First-principles data

According to optB88-vdW, titanium molybdenum silicide (TiMoSi) [P31m] has a density of electronic states g(E) within roughly 0.4 eV on either side of the Fermi level of 0.845 states/eV per atom.
At the AM05 level, a (100) film of FePt2Ni8 (about 12 Å thick (on the ordered crystal's own axes)) shows a density of electronic states g(E) within roughly 0.2 eV on either side of the Fermi level of 1.210 states/eV per atom, a spin polarization around the Fermi energy of -65.00 % and a largest single-site spin moment (m_max) of 2.720 μB.